Computed values

Y2Si3O3N4 [P-42_1m, #113] by G₀W₀@r²SCAN -> theoretical direct–fundamental quasiparticle gap difference (G₀W₀, electron–hole interaction neglected) 0.71 eV
Ruddlesden-Popper ZrBa2O4 [I4/mmm, #139] by G₀W₀@r²SCAN -> theoretical direct–fundamental quasiparticle gap difference (G₀W₀, electron–hole interaction neglected) 0.18 eV
InRhO3 [Pnma] by G₀W₀@r²SCAN -> theoretical direct–fundamental quasiparticle gap difference (G₀W₀, electron–hole interaction neglected) 0.00 eV
Al2Ge2O7 [C2/c] by G₀W₀@r²SCAN -> theoretical direct–fundamental quasiparticle gap difference (G₀W₀, electron–hole interaction neglected) 0.00 eV
scheelite hafnium germanate by G₀W₀@r²SCAN -> theoretical direct–fundamental quasiparticle gap difference (G₀W₀, electron–hole interaction neglected) 0.13 eV
calcium ferrite-type CaAl2O4 [Pnma] by G₀W₀@r²SCAN -> theoretical direct–fundamental quasiparticle gap difference (G₀W₀, electron–hole interaction neglected) 0.00 eV
Hg(C5H3N6)2·2H2O [P2_1/c, #14] by G₀W₀@r²SCAN -> theoretical direct–fundamental quasiparticle gap difference (G₀W₀, electron–hole interaction neglected) 0.10 eV
Sn3Ca2O8 [C2/m, #12] by G₀W₀@r²SCAN -> theoretical direct–fundamental quasiparticle gap difference (G₀W₀, electron–hole interaction neglected) 0.29 eV
In3GaO6 [Ia-3] by G₀W₀@r²SCAN -> theoretical direct–fundamental quasiparticle gap difference (G₀W₀, electron–hole interaction neglected) 0.08 eV
zinc telluride (ZnTe) [F-43m, #216] by G₀W₀@r²SCAN -> theoretical direct–fundamental quasiparticle gap difference (G₀W₀, electron–hole interaction neglected) 0.00 eV
Bi2SrO6 [P-31m, #162] by G₀W₀@r²SCAN -> theoretical direct–fundamental quasiparticle gap difference (G₀W₀, electron–hole interaction neglected) 0.22 eV
AgLiF2 [R-3m, #166] by G₀W₀@r²SCAN -> theoretical direct–fundamental quasiparticle gap difference (G₀W₀, electron–hole interaction neglected) 1.63 eV
AuAsO4 [C2/c, #15] by G₀W₀@r²SCAN -> theoretical direct–fundamental quasiparticle gap difference (G₀W₀, electron–hole interaction neglected) 0.05 eV
Cs2Li2TiO4 [P-1] by G₀W₀@r²SCAN -> theoretical direct–fundamental quasiparticle gap difference (G₀W₀, electron–hole interaction neglected) 0.12 eV
2H-barium nickelate [P6_3/mmc, #194] by G₀W₀@r²SCAN -> theoretical direct–fundamental quasiparticle gap difference (G₀W₀, electron–hole interaction neglected) 0.08 eV
MgBa2Cl6 [P2_1/c, #14] by G₀W₀@r²SCAN -> theoretical direct–fundamental quasiparticle gap difference (G₀W₀, electron–hole interaction neglected) 0.00 eV